DFT results

[r²SCAN] cubic O6 Si1 Sr2 Ti1 in Fm-3m, cubic: density = 5.35 g/cm³, energy above competing phases = 85 meV/atom, cohesive energy = 6.28 eV/atom
[r²SCAN] Gd2RuPd in Amm2: density = 10.00 g/cm³, energy above competing phases = 93 meV/atom, cohesive energy = 5.10 eV/atom, states at Fermi level = 0.39 per eV per atom
[r²SCAN+rVV10] trigonal Bi2 Br9 Cs3 in P-3m1, trigonal: density = 4.82 g/cm³, energy above competing phases = -19 meV/atom, cohesive energy = 2.91 eV/atom [experiment: density 4.65 g/cm³]
[r²SCAN+rVV10] Ca2ZrHO2 in P4/nmm: density = 4.17 g/cm³, energy above competing phases = 160 meV/atom, cohesive energy = 5.27 eV/atom, states at Fermi level = 0.04 per eV per atom